First-principles data

* cubic ScAuGe (F-43m), uniaxial [111] strain of +1.6%, laterally clamped: GW (G0W0 from HSE06) computed band gap 0.4 eV
* monoclinic NaAlS2 (C2), at the lattice parameters of NaAlSe2: HSE06 computed band gap 4.1 eV
* 3C-carborundum, biaxial ε∥ = +4.5%, (111) plane: HISS computed band gap 2.5 eV; vs experiment: unstrained SiC (β (cubic, 3C), F-43m): band gap 2.3 eV
* monoclinic ordered Li2Sn0.5Si0.5S3 (Cm): PBEsol computed band gap 2.3 eV
* orthorhombic K5H4F (Immm): LAK computed band gap 4.1 eV
* trigonal K2SeO3 (P-3m1): OFR2 computed band gap 4.3 eV
* Cd2Hg2SeTe3 (P3m1): rev-vdW-DF2 computed band gap 0.0 eV
* orthorhombic Rb2Na2HfTe4 (C222): HSE06 computed band gap 2.8 eV